Simulation summary

According to vdW-DF, Mo3O12W (Pm, #6) has a volume per atom of 14.0 Å³/atom. According to PBE+D3(BJ), BiSbSe3 (R3m, #160) has a volume per atom of 27.2 Å³/atom. According to WC, Cd2HgSTe2 (Imm2) (+1.6% uniaxial strain along [001]) has a volume per atom of 31.3 Å³/atom. At the DFT (PBE) level, Al2C4Ti3W3 (P-3m1, #164) (-0.75% (10-10) biaxial strain) shows a volume per atom of 12.3 Å³/atom.